At the hybrid DFT (HSE06) level, Ag at the Au position (4-fold site) in barium gold gallium silicide (BaAu<sub>2</sub>GaSi) (Cmme, orthorhombic) (site fraction 1/12) shows a substitution energy E<sub>sub</sub> of 0.5 eV.

At the hybrid DFT (HSE06) level, Mg at the Mn position in Mn-Al compound Mn<sub>2</sub>Al (I4/mmm, tetragonal) (site fraction 1/18) shows a substitution energy E<sub>sub</sub> of -0.1 eV.

At the MACE-MPA-0 (machine-learned potential) level, W at the Sc position in Y-Sc-Pt compound YSc<sub>2</sub>Pt<sub>9</sub> (P4/mmm, tetragonal) (site fraction 1/4) shows a substitution energy E<sub>sub</sub> of 3.2 eV.

At the vdW-DF3-opt1 level, Pb at the Au position in ScAuSnS<sub>2</sub>Se (Cmcm, orthorhombic) (site fraction 1/6) (remark: doubtful: it includes the strain energy of another functional's geometry) shows a substitution energy E<sub>sub</sub> of 0.4 eV.

According to WC, Au at the Rh position (site 1 of 4) in Rh-Pt compound Rh<sub>8</sub>Pt<sub>3</sub> (C2/m, monoclinic) (site fraction 1/24) (remark: doubtful: it includes the strain energy of another functional's geometry) has a substitution energy E<sub>sub</sub> of 0.7 eV.

At the PET-MAD-S 1.6 (machine-learned potential) level, C substituting for Ge in SnGeSi6 (Amm2) (1 in 4) shows a substitution energy E<sub>sub</sub> of 2.0 eV.

According to optB88-vdW, Nb at the Ru position in barium strontium ruthenium oxide (BaSrRu<sub>2</sub>O<sub>6</sub>) (I-42m, tetragonal) (site fraction 1/6) (remark: doubtful: it includes the strain energy of another functional's geometry) has a substitution energy E<sub>sub</sub> of -6.7 eV.

At the SOGGA11 level, Ti at the Nb position in copper niobium oxide (Cu<sub>3</sub>Nb<sub>2</sub>O<sub>8</sub>) (P-1, triclinic) (site fraction 1/4) (remark: not the ground state; doubtful: it includes the strain energy of another functional's geometry) shows a substitution energy E<sub>sub</sub> of 1.0 eV.